DFT results

formula & space group & case & functional & separation of the indium–phosphorus neighbours most extended by the load when biaxially strained by 22% [Å] & separation of the indium–phosphorus neighbours most extended by the load when biaxially strained by 23% [Å] & separation of the indium–phosphorus neighbours most extended by the load when biaxially strained by 24% [Å] \\
\hline
InP & F-43m, cubic & under equibiaxial tensile strain in the (100) plane, relaxed along the normal & r2SCAN meta-GGA & 2.746 & 2.752 & 2.707 \\